{"formula": "180°-twisted HfS₂ bilayer with AbC AcB stacking", "case": "biaxial strain of -4%, stacking sequence read from the bottom up, capital letters denote anions", "xc": "HSE06 on r2SCAN+rVV10 geometries", "remark": "not checked against measurements", "average electrostatic potential at the top-layer atoms relative to the bottom-layer atoms [mV]": 43.9}
{"formula": "180°-twisted PtS₂ bilayer with AbC AcB stacking", "case": "biaxial strain of -4%, stacking sequence read from the bottom up, capital letters denote anions", "xc": "HSE06 on r2SCAN+rVV10 geometries", "remark": "not checked against measurements", "average electrostatic potential at the top-layer atoms relative to the bottom-layer atoms [mV]": 67.4}
{"formula": "R-type BN homobilayer with Ab Bc stacking", "case": "P = 2 GPa along the layer normal, ABC notation starting at the bottom, uppercase for anion sites", "xc": "HSE06 on r2SCAN+rVV10 geometries", "remark": "not checked against measurements", "average electrostatic potential at the top-layer atoms relative to the bottom-layer atoms [mV]": 156.6}
{"formula": "AcBbA BcCaB-stacked α-In₂Se₃ bilayer with the fourfold-coordinated sides facing inward", "case": "site order: bottom to top, uppercase = anion", "xc": "HSE06 on r2SCAN+rVV10 geometries", "remark": "not checked against measurements; a layer's own planes slip at some shifts, so it may keep its form only by symmetry", "average electrostatic potential at the top-layer atoms relative to the bottom-layer atoms [mV]": 0.8}
{"formula": "parallel bilayer InSe with AbbA BccB stacking", "case": "P = 8 GPa along the layer normal, ABC notation starting at the bottom, uppercase for anion sites", "xc": "HSE06 on r2SCAN+rVV10 geometries", "remark": "not checked against measurements; rough at this method's coarser settings", "average electrostatic potential at the top-layer atoms relative to the bottom-layer atoms [mV]": 11.2}
{"formula": "180°-twisted SnS₂ bilayer with AbC AcB stacking", "case": "P = 4 GPa along the layer normal, ABC notation starting at the bottom, uppercase for anion sites", "xc": "rev-vdW-DF2 with spin-orbit coupling", "remark": "not checked against measurements", "average electrostatic potential at the top-layer atoms relative to the bottom-layer atoms [mV]": 61.3}
{"formula": "180°-twisted SnSe₂ bilayer with AbC AcB stacking", "case": "P = 1 GPa along the layer normal, ABC notation starting at the bottom, uppercase for anion sites", "xc": "HSE06 on r2SCAN+rVV10 geometries", "remark": "not checked against measurements", "average electrostatic potential at the top-layer atoms relative to the bottom-layer atoms [mV]": 23.9}